Simulation summary

* cubic Pb₂YNbO₆ (space group Fm3̄m, #225): DFT (PBEsol) density 7.955 g/cm³, mean distance to the nearest neighbour 2.190 Å, lattice constant a 8.330 Å, mean distance from the Y site to its 6 nearest neighbours 2.191 Å
* Al6PN5 (space group P31m): DFT (PBEsol) density 3.103 g/cm³, mean distance to the nearest neighbour 1.931 Å, lattice constant a 5.605 Å, lattice constant c 5.170 Å, mean distance from the Al site to its first shell of neighbours 1.939 Å
* rhombohedral Al₂SeS (space group R3m, #160): PET-OMAD-S+D3(BJ) (machine-learned potential) shear modulus (Hill average) 23.78 GPa, Young's modulus (Hill average) 59.09 GPa, elastic constant C11 103.8 GPa, elastic constant C12 32.18 GPa, elastic constant C13 12.39 GPa, elastic constant C33 50.75 GPa
* trigonal HfSiC₂ (space group P3m1, #156): DFT (PBEsol) volume 13.1 Å³/atom